Computed values

* Mg3CdO4 [Pmmm, no. 47], -0.75% uniaxial strain along [100]: r²SCAN static k value 15.9
* CsNa2BiBr6 [R3, no. 146]: PET-OMat-S (machine-learned potential) average volume per atom 37.4 Å³ per atom